Formula  System  Theory  Effective number of nearest neighbors of Ba  Mean bond distance of Ba to its bonded neighbours [Å]  Effective number of nearest neighbors of Zr  Mean bond distance of Zr to its bonded neighbours [Å]  Effective number of nearest neighbors of O  Mean bond distance of O to its bonded neighbours [Å]
antipolar orthorhombic Pbca ZrO<sub>2</sub> with a barium cation fraction of 3.12% and a compensating oxygen-vacancy concentration of 1.56% of O sites  in-plane cell vectors of the polar phase's (001) plane scaled by +1% biaxial strain, own orientation of lowest energy, one special quasi-random Zr<sub>31</sub>BaO<sub>63</sub> cell  r2SCAN+rVV10  7.2  2.632  6.7  2.149  3.3  2.148